Calculated properties

Compound  Space group  Method  Remark  Ca<sub>2</sub>CuO<sub>3</sub>–Ca<sub>2</sub>CuS<sub>3</sub> mixing energy (Immm endmembers as reference) [meV per atom]
Ca4Cu2S3O3  C2  SOGGA  doubtful: it includes the strain energy of another functional's geometry  87.29